When a neutral Sn vacancy in V6AlSn (Pm-3) (32-atom cell) is calculated with HSEsol, the DOS within ~0.4 eV of EF is 1.048 states/eV per atom.
We ran r2SCAN on monoclinic NiCuCo10 (Cm, no. 8) and found that its DOS within ~0.4 eV of EF is 0.825 states/eV per atom, its spin polarisation near the Fermi level is -69.04 %, its maximum site-projected spin moment is 1.860 μB and its formation energy referenced to the Amm2 phases of Co5Ni and Co5Cu is 9.063 meV atom⁻¹.
We ran r²SCAN+rVV10 on the (10-10) surface of BaRh2Sb (R-3m) (6.5 Å film) and found that its calculated band gap is 0.0 eV.
We ran HISS on the monoclinic InAg8Au2(0 0 1) surface (C2/m, no. 12) (12.5 Å thin film) and found that its work function φ is 4.1 eV.